Calculated properties

Compound  Space group  Case  Functional  Lowest optical phonon at the zone centre (negative if imaginary) [cm⁻¹]
Pb2ZrRuO6  I4mm  -  MACE-MPA-0 (machine-learned potential)  -105.0
tetragonal ordered AsOBr0.5I0.5  P4mm, tetragonal  -  PBE+D3  -128.9
NiAs-type palladium monoantimonide  -  -  MACE-MPA-0 (machine-learned potential)  72.09
zinc-blende ZnO  -  +2% biaxial strain in the (111) plane, other dimensions held  Tersoff (force field)  625.9